DFT results

Within r2SCAN+rVV10, Si(110):H with one H on every top-layer Si atom, after uptake of 0.8 HCl per nm² (1.25 nm² cell) (remark: a rebuilt layer, which a real surface needn't reach; from a provisional projection) is found to have an initial-state average ICOHP of the back bonds to Si left unbroken, for surface Si that gains 1 added Cl neighbours of -5.56 eV and a back-bond strength as mean ICOHP after modification, intact Si–Si bonds of surface Si bonded to 1 added Cl of -5.60 eV.